DFT results

PBEsol, Reuss's bound at 300 K gives Hg1 N1 Ni3 [Pm-3m] a PBEsol Reuss bulk modulus KR at 300 K of 206 GPa. PBEsol, Reuss's bound at 300 K gives Ac1 Bi2 Li3 [P-3m1] a PBEsol Reuss bulk modulus KR at 300 K of 35 GPa. PBEsol, Reuss's bound at 300 K gives Lu2Ni3B6 [Cmmm] a PBEsol Reuss bulk modulus KR at 300 K of 200.2 GPa. PBEsol, Reuss's bound at 300 K predicts that NdP [Fm-3m] has a PBEsol Reuss bulk modulus KR at 300 K of 82 GPa.